Crystal & Space group & System & Functional & Remark & Result \\
\hline
Hf$_5$TiCuTe$_2$ & Amm2 & - & DFT-PBEsol & - & density of states within about 0.4 eV of the Fermi energy 0.644 states/eV per atom; energy of mixing ΔE$_{mix}$ (reference states: Hf$_6$CuTe$_2$ and Ti$_6$CuTe$_2$, both in space group P-62m) 22.61 meV atom⁻¹ \\
Y4ZnSe3 & I4/mmm & - & r²SCAN+D3(BJ) & - & density of states within about 0.4 eV of the Fermi energy 0.434 states/eV per atom \\
Sc$_8$P$_3$Te$_3$S & R-3m & - & DFT-r2SCAN & - & density of states within about 0.4 eV of the Fermi energy 0.494 states/eV per atom \\
Ti$_3$CrCN$_3$ & R3m & - & DFT-r2SCAN & - & density of states within about 0.4 eV of the Fermi energy 0.290 states/eV per atom; spin polarization P close to the Fermi level -21.85 %; maximum site-projected spin moment 2.529 Bohr magnetons \\
Zr$_5$AlSn$_3$ & P6$_3$/mcm & Pb substitutional on Al, 1 in 4 & DFT (LDA) & - & density of states within about 0.4 eV of the Fermi energy 0.665 states/eV per atom \\
CrS$_2$ & Pa-3 & Cl substitutional on S, 12.5% Cl & vdW-DF2 & - & density of states within about 0.4 eV of the Fermi energy 0.308 states/eV per atom; spin polarization P close to the Fermi level 33.56 %; total magnetization of the cell 9.083 Bohr magnetons; maximum site-projected spin moment 2.624 Bohr magnetons \\
Ba$_2$AgHg$_3$Ga$_6$ & P-6m2 & - & DFT-PBEsol & - & density of states within about 0.4 eV of the Fermi energy 0.363 states/eV per atom; max. Γ phonon freq. (computed cell) 184.6 cm-1 \\
rock-salt HfC & Fm-3m & Sr substituting for Hf, 1 in 16 & DFT-r2SCAN & - & density of states within about 0.4 eV of the Fermi energy 0.215 states/eV per atom \\
Ca$_3$CuN$_2$O & P4/mmm & - & PBEsol+U & - & density of states within about 0.4 eV of the Fermi energy 0.447 states/eV per atom \\
HgMoIr$_2$ & P4/mmm & - & DFT (LDA) & - & density of states within about 0.4 eV of the Fermi energy 0.566 states/eV per atom \\
AgCrSnSe$_4$ & Imma & - & GAM & - & density of states within about 0.4 eV of the Fermi energy 0.261 states/eV per atom; spin polarization P close to the Fermi level 31.83 %; maximum site-projected spin moment 3.418 Bohr magnetons \\
Ba2IrBiN & P4/mmm & - & r²SCAN+SOC & - & density of states within about 0.4 eV of the Fermi energy 0.367 states/eV per atom \\
Ti$_3$Ag & P4/nmm & Au substitutional on Ag, 1 in 8 & r²SCAN+SOC & - & density of states within about 0.4 eV of the Fermi energy 1.095 states/eV per atom \\
KLaTa$_2$O$_6$ & Fm-3m & - & DFT (LDA) & - & density of states within about 0.4 eV of the Fermi energy 0.276 states/eV per atom \\
TiCuAl$_5$ & R3m & Sn substitutional on Al (site 4 of 5), 1 in 20 & HSEsol & - & density of states within about 0.4 eV of the Fermi energy 0.475 states/eV per atom \\
CoPtNi$_2$ & P4/mmm & - & MS1 & - & density of states within about 0.4 eV of the Fermi energy 1.096 states/eV per atom; spin polarization P close to the Fermi level -70.65 %; maximum site-projected spin moment 2.056 Bohr magnetons \\
MgYAu$_2$Zn$_2$ & P-3m1 & Cd substitutional on Zn, 1 in 12 & DFT-r2SCAN & - & density of states within about 0.4 eV of the Fermi energy 0.425 states/eV per atom \\
SrInBi$_2$ & P4/mmm & neutral In self-interstitial, 32-atom cell & GAM & - & density of states within about 0.4 eV of the Fermi energy 0.485 states/eV per atom \\
BaAu$_2$GaAl & Cmme & Pd substitutional on Au (5-fold site), 1 in 12 & DFT-r2SCAN & - & density of states within about 0.4 eV of the Fermi energy 0.536 states/eV per atom \\
YPd$_5$Te & P4/mmm & - & DFT-r2SCAN & - & density of states within about 0.4 eV of the Fermi energy 0.349 states/eV per atom \\
Zr$_2$Nb$_2$Pd & I4/mmm & neutral Zr-on-Pd antisite, 25-atom cell & rSCAN & - & density of states within about 0.4 eV of the Fermi energy 1.027 states/eV per atom \\
Ti$_{10}$Ga$_3$As$_3$ & P-62m & neutral Ti self-interstitial, 48-atom cell & r²SCAN-L & - & density of states within about 0.4 eV of the Fermi energy 0.771 states/eV per atom \\
Pt2NiPdGe2 & P-4m2 & - & MGGAC & - & density of states within about 0.4 eV of the Fermi energy 0.220 states/eV per atom \\
Ti3WO8 & P2 & - & vdW-DF-cx & - & density of states within about 0.4 eV of the Fermi energy 0.592 states/eV per atom; spin polarization P close to the Fermi level 21.69 %; maximum site-projected spin moment 0.599 Bohr magnetons \\
ordered CaRhSi$_{0.5}$Ge$_{0.5}$N & P2$_1$/m & - & r²SCAN+D3(BJ) & - & density of states within about 0.4 eV of the Fermi energy 0.192 states/eV per atom \\
AgCu$_{19}$ & P-1 & Ni substitutional on Cu (site 9 of 10), 1 in 38 & HSEsol & - & density of states within about 0.4 eV of the Fermi energy 0.229 states/eV per atom \\
ordered Sr$_{4.5}$Ca$_{0.5}$Si$_3$ & C2/m & - & DFT-PBEsol & - & density of states within about 0.4 eV of the Fermi energy 0.552 states/eV per atom \\
Pt8GaCu7 & C2/m & close pair & DFT-HSE06 & - & density of states within about 0.4 eV of the Fermi energy 0.329 states/eV per atom \\
GeSi$_3$C$_3$Sn & Amm2 & N substitutional on C (4-fold site), 1 in 12 & DFT-PBEsol & - & density of states within about 0.4 eV of the Fermi energy 0.089 states/eV per atom \\
L12 PdCu$_3$ & Pm-3m & - & TM & - & density of states within about 0.4 eV of the Fermi energy 0.389 states/eV per atom \\
rutile VO$_2$ & P4$_2$/mnm & Si substitutional on O, 25% Si & WC & - & density of states within about 0.4 eV of the Fermi energy 0.550 states/eV per atom; spin polarization P close to the Fermi level 20.93 %; total magnetization of the cell 1.869 Bohr magnetons; maximum site-projected spin moment 0.962 Bohr magnetons \\
CsCl-type ZrCo & - & - & BEEF-vdW & not the ground state & density of states within about 0.4 eV of the Fermi energy 0.982 states/eV per atom; spin polarization P close to the Fermi level 16.86 %; maximum site-projected spin moment 1.107 Bohr magnetons \\